Calculated properties

Within DFT (r2SCAN), BaSr3Sb2O (I4mm) is found to have a formation energy of -1.8 eV/atom.

Within DFT (r2SCAN), Nb4C3 (R-3m) is found to have a volume of 12 Å³/atom.

RuRh2Be (P4/mmm) was studied in DFT (r2SCAN), where its formation energy equals -0.3 eV/atom.

ZrCuGeP (P4/nmm) was studied in DFT (r2SCAN), where its magnetic moment equals 0.0 μB/atom.

Li3Al3SiCl16 (P-43n) was studied in DFT (r2SCAN), where its largest coupling of a longitudinal thickness vibration equals 0.5 %, its largest longitudinal piezoelectric strain coefficient equals 4.7 pC/N, its largest longitudinal piezoelectric stress coefficient equals 0.05 C/m², its largest transverse coefficient e31,f of a clamped film equals 0.04 C/m², its largest longitudinal piezoelectric voltage coefficient equals 149.2 mV m/N and its largest harvesting figure e31,f²/ε equals 0.1 GPa.

BaCdC8 (Pmmm) was studied in DFT (r2SCAN), where its magnetic moment equals 0.0 μB/atom.

Within rev-vdW-DF2, Sb2TeI (R-3m) is found to have a magnetic moment of 0.0 μB/atom.

KTiO(BO3) (P3) was studied in DFT (r2SCAN), where its magnetic moment equals 0.0 μB/atom.

K2NaCu3P2 (R-3m) was studied in DFT (r2SCAN), where its formation energy equals -0.3 eV/atom.

NaSbSCl2 (Cmcm) was studied in DFT (r2SCAN), where its formation energy equals -1.1 eV/atom.

Within r2SCAN, averaged at 300 K, coesite (silica) is found to have a mean hole mass of 3.60 mₑ.

Within DFT (r2SCAN), KSbCl2F2 (P21/m) is found to have a magnetic moment of 0.0 μB/atom.